Compound; System; Method; Remark; Initial-state contribution to the Zn 1s binding energy shift from the average over Zn atoms in the defect-free film [eV]; ΔEB(Zn 1s, initial state) with respect to the same site in the defect-free cell [eV]
a-In–Ga–Zn–O with cation ratio In:Ga:Zn = 1:1:2; "Zn atom (bonded to 4 O; 1.97 Å from the defect) at an O vacancy (charge +2; the missing O was bonded to 2 In and 2 Zn; nearest metals Zn at 2.0 Å, In at 2.4 Å, In at 2.4 Å, Zn at 3.0 Å and Ga at 3.4 Å)"; r2SCAN meta-GGA; "not checked against measurements; a learned potential made the glass; includes a lasting rearrangement of the glass; without the cell's charged background, about 0.2 eV higher per unit of positive charge; with the core hole its sign may differ"; -0.01; -0.06
a-In–Ga–Zn–O with cation ratio In:Ga:Zn = 2:1:1; "Zn atom (bonded to 3 O; to 4 O without the defect; 1.62 Å from the defect) at an O vacancy (charge 0; the missing O was bonded to 1 Ga and 2 Zn; nearest metals Ga at 1.6 Å, Zn at 1.6 Å, Zn at 2.8 Å, Zn at 3.0 Å and Zn at 3.3 Å)"; r2SCAN meta-GGA; "not checked against measurements; a learned potential made the glass; with the core hole its sign may differ"; 0.28; 0.74
a-In–Ga–Zn–O with cation ratio In:Ga:Zn = 1:3:2; "Zn atom (bonded to 5 O; to 4 O without the defect; 3.66 Å from the defect) at interstitial H (charge -1; as H on metal; nearest metals Zn at 1.6 Å, In at 2.1 Å, Ga at 2.4 Å, Ga at 3.1 Å and Ga at 3.2 Å)"; r2SCAN meta-GGA; "not checked against measurements; a learned potential made the glass; usually not the lowest form at this charge; includes a lasting rearrangement of the glass; without the cell's charged background, about 0.2 eV higher per unit of positive charge; with the core hole its sign may differ"; -0.14; -0.57
amorphous In-Ga-Zn oxide (In:Ga:Zn = 1:1:4); "Zn atom (bonded to 4 O; 3.43 Å from the defect) at an O vacancy (charge 0; the missing O was bonded to 1 Ga and 2 Zn; nearest metals Ga at 1.5 Å, Zn at 1.7 Å, Zn at 1.7 Å, Zn at 3.4 Å and Zn at 3.4 Å)"; r2SCAN meta-GGA; "not checked against measurements; a learned potential made the glass; with the core hole its sign may differ"; -0.05; 0.04
amorphous In-Zn oxide (In:Zn = 1:1); "Zn atom (neighbours O at 1.97, 1.99, 2.17 and 2.24 Å; H at 1.68 Å; nearest metal Zn at 2.83 Å; 1.68 Å from the defect) at interstitial H (charge -1; as H on metal; nearest metals Zn at 1.7 Å, In at 1.8 Å, Zn at 2.7 Å, Zn at 2.8 Å and Zn at 2.8 Å)"; r2SCAN meta-GGA; "not checked against measurements; a learned potential made the glass; usually not the lowest form at this charge; without the cell's charged background, about 0.2 eV higher per unit of positive charge; with the core hole its sign may differ"; 0.44; -0.41
InGaZnO₄ with an amorphous structure; "Zn atom (bonded to 4 O and 1 H; to 3 O without the defect; 2.02 Å from the defect) at an O vacancy holding one H (charge +1; as H on metal; the missing O was bonded to 1 Ga and 2 Zn; nearest metals Zn at 1.9 Å, Zn at 2.1 Å, Ga at 2.1 Å, Zn at 2.8 Å and In at 3.3 Å)"; r2SCAN meta-GGA; "not checked against measurements; a learned potential made the glass; includes a lasting rearrangement of the glass; without the cell's charged background, about 0.2 eV higher per unit of positive charge; with the core hole its sign may differ"; 0.39; -0.43
a-In–Ga–Zn–O with cation ratio In:Ga:Zn = 4:2:3; "Zn atom (bonded to 4 O; 3.49 Å from the defect) at an O vacancy holding one H (charge -1; as H on metal; the missing O was bonded to 3 In; nearest metals In at 1.4 Å, In at 2.1 Å, In at 2.3 Å, Zn at 2.9 Å and Zn at 3.3 Å)"; r2SCAN meta-GGA; "not checked against measurements; a learned potential made the glass; it may ionize in a larger cell; metals trap two of the electrons, and in HSE06 such forms are almost never as stable as charge +1; without the cell's charged background, about 0.2 eV higher per unit of positive charge; with the core hole its sign may differ"; 0.10; -0.07
a-In–Ga–Zn–O with cation ratio In:Ga:Zn = 2:1:2; "Zn atom (bonded to 3 O; to 4 O without the defect; 1.76 Å from the defect) at an O vacancy (charge +2; the missing O was bonded to 1 In and 3 Zn; nearest metals Zn at 1.8 Å, Zn at 2.7 Å, In at 3.1 Å, Zn at 3.5 Å and Ga at 3.6 Å)"; r2SCAN meta-GGA; "not checked against measurements; a learned potential made the glass; includes a lasting rearrangement of the glass; without the cell's charged background, about 0.2 eV higher per unit of positive charge; with the core hole its sign may differ"; 0.54; 0.56